crystal; case; theory; remark; isotropic ²⁷Al hyperfine coupling a [MHz]; axial ²⁷Al hyperfine coupling b (A∥ = a + 2b) [MHz]
wurtzite AlN; (Ca_Al + Ga_Al) complex, charge 0, spin 1/2, about C1 symmetry, nucleus: Al with 4 N at 1.86 to 1.93 Å, 1.93 Å from the atom with the most spin; PBEsol on HSE06 geometries; the isotropic part lacks core polarization; -15.6; 0.64